Computed values

| Crystal | Space group | System | Functional | Remark | E_vac − E_CBM [eV] |
|---|---|---|---|---|---|
| LiCaGaF₆ | P312 | (11-20) face, 7.6 Å thin film | r²SCAN+D3(BJ)-ATM+SOC | - | 2.66 |
| ordered In₀.₅Ga₀.₅S | P2₁/m | (100) face, 12.7 Å thin film | HISS | - | 3.89 |
| CdTiTeO₆ | P312 | (11-20) face, 5.2 Å thin film | PBEsol | - | 5.75 |
| Ge₆SnSe₈ | - | two-dimensional structure | HSE06 | - | 4.60 |
| ordered In₀.₅Ga₀.₅P₀.₅Sb₀.₅ | Cm | (010) face, 6.3 Å thin film | MS-B86bl | - | 4.49 |
| α-TeO2 | P41212 | (101) surface, 8.1 Å film | LDA | - | 4.01 |
| CdSiN2 | I-42d | (110) surface, 6.7 Å film | PBEsol | - | 4.21 |
| Mg2Zn3Se2Te3 | R3m | (11-20) surface, 4.3 Å film | PBEsol | - | 3.31 |
| wurtzite manganese telluride | - | (11-20) face, 8.9 Å thin film | r2SCAN | not the ground state | 4.18 |
| AgTlO₂ | R-3m | (11-20) face, 6.9 Å thin film | r²SCAN+D4 | - | 5.07 |
| SbGaSe2Te | Pm | sheet, 1 layer | HSE06+D3 | doubtful | 4.74 |
| KCuS | Pnma | (001) face, 6.2 Å thin film | r²SCAN+D3(BJ)-ATM | - | 1.10 |